Simulation summary

Q: What does r²SCAN+rVV10 give for an antiparallel bilayer of GaSe-type AlS on PtS2 midway between AbC AccA and AbC BaaB stacking (sites lettered from the bottom, anions in capitals, strained to a common lattice) (remark: not checked against measurements)?
A: The energy relative to AbC AccA stacking is 15.95 meV per unit cell, the interlayer distance between facing atomic planes is 3.231 Å and the electrostatic potential jump from the vacuum below to the vacuum above is 154.6 mV.